First-principles data

Compound  Space group  Case  Method  Result
tetragonal Au₃CaB  P4mm  -  AM05  volume 17.3 A^3/atom
tetragonal PbCs₂Cl₂At₂  I4/mmm  +2% axial strain in the [110] direction  B3LYP  calculated lowest direct bandgap 3.434 eV